Calculations on Ta(NtBu)(NEtMe)3 adsorbed on α-cristobalite SiO2(101) with 4.9 single silanols per nm² (coverage 0.61 per nm², intact) with r2SCAN+rVV10 (remark: this method missed its lab check) yield an E_ad (negative values indicate attraction to the surface) of -1.15 eV. Calculations on Ti(OMe)4 adsorbed on bare Si(100), with buckled dimers (p(2×2)) (molecularly adsorbed at 0.85 per nm²) with HSE06-D3//r2SCAN+rVV10 (remark: the same calculation in r2SCAN+rVV10 missed its lab check; counts from the monomer, though the vapour can be largely dimers) yield an E_ad (negative values indicate attraction to the surface) of -2.75 eV. With rev-vdW-DF2//r2SCAN+rVV10, we obtain for ZnEt2 adsorbed on amorphous HfO2 with 6.7 OH per nm² (molecularly adsorbed at 0.84 per nm²) (remark: not checked against measurements; one small patch, and a learned potential made the glass) an E_ad (negative values indicate attraction to the surface) of -0.75 eV.